Calculations on C5H5Cl3Ti [P21/m] (pressurized to 1.5 GPa) with r2SCAN+D3(BJ) (remark: doubtful) yield a direction-averaged hole mass mh (harmonic mean) of 3.925 m_e.
Calculations on dry ice (carbon dioxide) (pressurized to 4 GPa) with LDA yield a frequency of the lowest Γ-point optical mode (negative values denote imaginary frequencies) of 117.5 cm^-1.